Simulation summary

Sc$_{2}$CoNiAl$_{4}$ in Amm2, orthorhombic by DFT (r2SCAN) → Sc 3d PDOS at E$_{F}$ (states/eV/Sc atom) 0.81, Co 3d PDOS at E$_{F}$ (states/eV/Co atom) 0.83, Ni 3d PDOS at E$_{F}$ (states/eV/Ni atom) 0.32, Al 3p PDOS at E$_{F}$ (states/eV/Al atom) 0.36
Sc$_{2}$Hf$_{2}$C$_{3}$ in C2/m, monoclinic by DFT (r2SCAN) → Sc 3d PDOS at E$_{F}$ (states/eV/Sc atom) 0.68, Hf 5d PDOS at E$_{F}$ (states/eV/Hf atom) 0.37, C 2p PDOS at E$_{F}$ (states/eV/C atom) 0.13
Ba$_{2}$Pd$_{4}$AuGa$_{3}$ in P$\bar{4}$m2, tetragonal by DFT (r2SCAN) → Ba 5d PDOS at E$_{F}$ (states/eV/Ba atom) 0.43, Pd 4d PDOS at E$_{F}$ (states/eV/Pd atom) 0.20, Au 5d PDOS at E$_{F}$ (states/eV/Au atom) 0.083, Ga 4s PDOS at E$_{F}$ (states/eV/Ga atom) 0.066, Ga 4p PDOS at E$_{F}$ (states/eV/Ga atom) 0.65
Mg$_{3}$HfZr$_{12}$ in P4/mmm, tetragonal by DFT (r2SCAN) → Hf 5d PDOS at E$_{F}$ (states/eV/Hf atom) 0.59, Zr 4d PDOS at E$_{F}$ (states/eV/Zr atom) 1.09
Hf$_{2}$RhGe$_{2}$ in C2/m, monoclinic by DFT (r2SCAN) → Hf 5d PDOS at E$_{F}$ (states/eV/Hf atom) 0.51, Rh 4d PDOS at E$_{F}$ (states/eV/Rh atom) 0.39, Ge 4s PDOS at E$_{F}$ (states/eV/Ge atom) 0.008, Ge 4p PDOS at E$_{F}$ (states/eV/Ge atom) 0.13
LaAgInGa$_{2}$ in I$\bar{4}$m2, tetragonal by DFT (r2SCAN) → La 5d PDOS at E$_{F}$ (states/eV/La atom) 0.48, La 4f PDOS at E$_{F}$ (states/eV/La atom) 0.065, Ag 4d PDOS at E$_{F}$ (states/eV/Ag atom) 0.045, In 5s PDOS at E$_{F}$ (states/eV/In atom) 0.012, In 5p PDOS at E$_{F}$ (states/eV/In atom) 0.14, Ga 4s PDOS at E$_{F}$ (states/eV/Ga atom) 0.017
CuZn in C2/m, monoclinic by DFT (r2SCAN) → Cu 3d PDOS at E$_{F}$ (states/eV/Cu atom) 0.073, Zn 3d PDOS at E$_{F}$ (states/eV/Zn atom) 0.007
CaAu$_{2}$Si in Cmcm, orthorhombic by DFT (r2SCAN) → Ca 3d PDOS at E$_{F}$ (states/eV/Ca atom) 0.35, Au 5d PDOS at E$_{F}$ (states/eV/Au atom) 0.12, Si 3p PDOS at E$_{F}$ (states/eV/Si atom) 0.59
Ca3LaS4 in Cmmm by DFT (r2SCAN) → Ca 3d PDOS at E$_{F}$ (states/eV/Ca atom) 0.24, La 5d PDOS at E$_{F}$ (states/eV/La atom) 0.90, La 4f PDOS at E$_{F}$ (states/eV/La atom) 0.10, S 3p PDOS at E$_{F}$ (states/eV/S atom) 0.033
Mg$_{3}$Rh$_{2}$Ga$_{3}$ in Cmcm, orthorhombic by DFT (r2SCAN) → Rh 4d PDOS at E$_{F}$ (states/eV/Rh atom) 0.66, Ga 4s PDOS at E$_{F}$ (states/eV/Ga atom) 0.053, Ga 4p PDOS at E$_{F}$ (states/eV/Ga atom) 0.49
Zr3Cu4 in I4/mmm by DFT (r2SCAN) → Zr 4d PDOS at E$_{F}$ (states/eV/Zr atom) 0.58, Cu 3d PDOS at E$_{F}$ (states/eV/Cu atom) 0.049
La$_{8}$Ge$_{3}$AsTe$_{4}$ in R$\bar{3}$m, rhombohedral by r2SCAN+rVV10 → Te 5s PDOS at E$_{F}$ (states/eV/Te atom) 0.001, Te 5p PDOS at E$_{F}$ (states/eV/Te atom) 0.040
La$_{10}$In$_{3}$Sb$_{3}$ in P$\bar{6}$2m, hexagonal by DFT (r2SCAN) → La 5d PDOS at E$_{F}$ (states/eV/La atom) 0.67, La 4f PDOS at E$_{F}$ (states/eV/La atom) 0.056, In 5s PDOS at E$_{F}$ (states/eV/In atom) 0.009, In 5p PDOS at E$_{F}$ (states/eV/In atom) 0.58, Sb 5s PDOS at E$_{F}$ (states/eV/Sb atom) 0.014, Sb 5p PDOS at E$_{F}$ (states/eV/Sb atom) 0.068
Hf$_{2}$ZrP in Cmcm, orthorhombic by DFT (r2SCAN) → Hf 5d PDOS at E$_{F}$ (states/eV/Hf atom) 0.73, Zr 4d PDOS at E$_{F}$ (states/eV/Zr atom) 0.70, P 3p PDOS at E$_{F}$ (states/eV/P atom) 0.053
Ni$_{2}$PtZn in I4/mmm, tetragonal by DFT (r2SCAN) → Ni 3d PDOS at E$_{F}$ (states/eV/Ni atom) 1.23, Pt 5d PDOS at E$_{F}$ (states/eV/Pt atom) 0.70, Zn 3d PDOS at E$_{F}$ (states/eV/Zn atom) 0.015
Ti$_{5}$Sn in P$\bar{6}$2m, hexagonal by DFT (r2SCAN) → Ti 3d PDOS at E$_{F}$ (states/eV/Ti atom) 1.06, Sn 5s PDOS at E$_{F}$ (states/eV/Sn atom) 0.015, Sn 5p PDOS at E$_{F}$ (states/eV/Sn atom) 0.21